Simulation summary

Q: What does GGA-PBEsol give for neutral P on the In site (PIn) (site 4 of 4) in In7NP6 [Imm2, orthorhombic] (simulation box of 28 atoms)?
A: The computed highest occupied to lowest unoccupied eigenvalue gap is 0.180 eV.

Task: estimate the HSE result for Ga substituting for Sn (next to 1 Si and 3 Sn) in Si7Ge3Sn4 [P1] (1 in 8).
Answer: computed highest occupied to lowest unoccupied eigenvalue gap 0.000 eV

Task: estimate the N12 result for neutral Al on the Sb site (AlSb) (site 1 of 7) in Al3Ga3InSb7 [P1, triclinic] (simulation box of 28 atoms).
Answer: computed highest occupied to lowest unoccupied eigenvalue gap 0.000 eV

Q: What does HSEsol give for an Ag substitutional on Na (AgNa) (site 1 of 2) in Na2Te2O7 [Imma, orthorhombic] (sublattice concentration 1/8)?
A: The computed highest occupied to lowest unoccupied eigenvalue gap is 1.118 eV, the net magnetic moment of the simulation cell (spin only) is 0.000 Bohr magnetons and the maximum local spin moment is 0.000 Bohr magnetons.

Q: What does r²SCAN give for Pd substituting for Ni (16-fold site) in UNi5 [F-43m] (1 in 20)?
A: The computed highest occupied to lowest unoccupied eigenvalue gap is 0.000 eV.

Task: estimate the HSE result for neutral P on the In site (PIn) (site 1 of 3) in ordered In0.5Al0.5P [Cm, monoclinic] (simulation box of 36 atoms).
Answer: computed highest occupied to lowest unoccupied eigenvalue gap 1.056 eV

Task: estimate the DFT-LDA result for a neutral Si monovacancy (VSi) (site 1 of 2) in SnGe11Si2 [Cm, monoclinic] (simulation box of 42 atoms).
Answer: computed highest occupied to lowest unoccupied eigenvalue gap 0.000 eV

Task: estimate the HSE result for Hg3SSeTe [Imm2, orthorhombic].
Answer: computed highest occupied to lowest unoccupied eigenvalue gap 0.000 eV

Task: estimate the GGA-PBEsol result for a Cr substitutional on Si (CrSi) (site 1 of 2) in keatite (SiO2) (sublattice concentration 1/12).
Answer: computed highest occupied to lowest unoccupied eigenvalue gap 1.335 eV

Task: estimate the r²SCAN result for GaIn4PSb4 [Cm, monoclinic].
Answer: computed highest occupied to lowest unoccupied eigenvalue gap 0.063 eV

Q: What does HSE give for a S substitutional on Te (STe) (next to 4 Hg) in ZnHg3Se2Te2 [Pm, monoclinic] (sublattice concentration 1/8)?
A: The computed highest occupied to lowest unoccupied eigenvalue gap is 0.000 eV.

Task: estimate the GFN1-xTB (tight binding) result for a Sb substitutional on Sn (SbSn) in ordered Sn0.125Ge0.25Si0.625 [Amm2, orthorhombic] (dopant: Sb, 25%).
Answer: computed highest occupied to lowest unoccupied eigenvalue gap 0.000 eV